DFT results

- amorphous InGaZnO4, O atom (bonded to 1 In and 2 Ga; to 1 In, 2 Ga and 1 Zn without the defect; 2.51 Å from the defect) at an O vacancy (charge +2; the missing O was bonded to 2 In and 1 Ga; nearest metals In at 2.3 Å, Ga at 2.9 Å, In at 3.0 Å, Ga at 3.7 Å and Ga at 3.8 Å): r2SCAN (remark: such values missed their lab check; a learned potential made the glass) quadrupole coupling C_Q of ¹⁷O 5.42 MHz, field-gradient asymmetry η 0.50